DFT results

Crystal	Space group	System	Functional	Remark	Highest phonon wavenumber at q = 0 (without LO–TO splitting) [1/cm]
ordered Mg₀.₆Zn₀.₄Se	R-3m	-	MACE-MPA-0 (machine-learned potential)	without LO-TO splitting	314
In3PAs2	P63mc	-	PBEsol	without LO-TO splitting	314
InRbBr₆	P1	-	HSE06	without LO-TO splitting	258
ZrSrO₂Se	P4mm	-	PBEsol	without LO-TO splitting	483
FeNi	Cmmm	-	PBEsol	without LO-TO splitting	299
GaK₂H₅	P4/mmm	in the K₂AlH₅ lattice	N12	without LO-TO splitting	1431
AlSc₂YN₄	R-3m	(10-10) plane strained biaxially by +1.6%	HSE06	without LO-TO splitting	691
Zn₃BeSTe₃	R3m	-	HSE06	without LO-TO splitting	435
Cd5S2Se2Te	I-4m2	-	Stillinger-Weber (force field)	without LO-TO splitting	372
Hf3SnO8	P-43m	-	PBEsol	without LO-TO splitting	713
Mo₃Ta₂	R-3m	-	PBEsol	without LO-TO splitting	243
SrPb₂S₃	Immm	in the Ba₂SrS₃ lattice	r2SCAN	without LO-TO splitting	176